Calculated properties

Within DFT (PBEsol), Bi1 O6 Pb2 Ta1 (P4/mmm, tetragonal) (under 6 GPa) is found to have an atomic volume of 14.4 Å3/atom.
Within DFT (LDA), Al1 Hf1 Pd6 (Amm2, orthorhombic) (remark: doubtful: it includes the strain energy of another functional's geometry) is found to have a ΔE<sub>f</sub> of -0.80 eV atom⁻¹.
Within SevenNet-l3i5 (machine-learned potential), Ba2 Ir1 O4 (I4/mmm, tetragonal) (same cell size and shape as Sr<sub>2</sub>IrO<sub>4</sub>) is found to have a K<sub>0</sub> of 187 GPa.
Be1 Mn1 S2 (I-42d, tetragonal) was studied in RS-DDH, where its calculated direct gap E<sub>g</sub>,dir equals 3.828 eV, its largest local spin magnetic moment μ<sub>spin</sub> equals 4.362 μB and its optical transition energy (median) equals 8.290 eV.
B2 Ir1 (Pmmn, orthorhombic) was studied in TPSS, where its DOS within ~0.2 eV of E<sub>F</sub> equals 0.289 states/eV per atom.
Pt1 Rh1 V2 (P4/mmm, tetragonal) was studied in DFT (PBEsol), where its DOS within ~0.2 eV of E<sub>F</sub> equals 0.939 states/eV per atom, its mean carrier speed at the Fermi energy equals 3.915 10⁵ m/s, its Hill shear modulus equals 132.4 GPa, its polycrystalline Young's modulus (Hill) equals 340.3 GPa, its second-order elastic constant C<sub>11</sub> equals 522.4 GPa and its second-order elastic constant C<sub>12</sub> equals 98.94 GPa.
Within BEEF-vdW, ordered Cu<sub>3</sub>Si<sub>0.5</sub>Ge<sub>0.5</sub> (Pmm2, orthorhombic) (under uniaxial strain of -3% in the [100] direction) is found to have a DOS within ~0.2 eV of E<sub>F</sub> of 0.272 states/eV per atom.
Co1 Fe1 Ga2 Ir2 Zr2 (P-4m2, tetragonal) was studied in DFT (LDA), where its total magnetic moment per atom equals 0.08 Bohr magnetons per atom.
TaMo3S5Te3 (P3m1) was studied in rev-vdW-DF2, where its DOS within ~0.4 eV of E<sub>F</sub> equals 0.243 states/eV per atom.
Within SOGGA, MnAg3 (P4/mmm) (+3.6% shear strain between [110] and [001]) is found to have a DOS within ~0.4 eV of E<sub>F</sub> of 0.565 states/eV per atom and a largest local spin magnetic moment μ<sub>spin</sub> of 4.033 μB.
Within TASK, Ni5 Si1 (Cmmm, orthorhombic) (in the ferromagnetic phase) is found to have a calculated bandgap of 0.00 eV.
Within DFT (PBEsol), In5 Pd1 Y3 (P-62m, hexagonal) is found to have a DOS within ~0.2 eV of E<sub>F</sub> of 0.310 states/eV per atom, a Hill shear modulus of 48.42 GPa, a polycrystalline Young's modulus (Hill) of 120.6 GPa, a second-order elastic constant C<sub>11</sub> of 134.6 GPa, a second-order elastic constant C<sub>12</sub> of 48.56 GPa and a second-order elastic constant C<sub>13</sub> of 55.77 GPa.
Within PET-OMat-S (machine-learned potential), Cd3 S4 Sn1 (Pm, monoclinic) is found to have a K<sub>0</sub> of 34 GPa.
Within DFT (r2SCAN), ordered Sn<sub>0.5</sub>Si<sub>0.5</sub>O<sub>2</sub> (Cc, monoclinic) is found to have an electron effective mass m* of 0.53 mₑ.
C5 Fe1 O5 (C2/c, monoclinic) was studied in r2SCAN+rVV10, where its electron effective mass m* equals 3.72 mₑ.
Within PBEsol+U+D3(BJ), YSc2ZnN (P4/mmm) is found to have a K<sub>0</sub> of 110 GPa.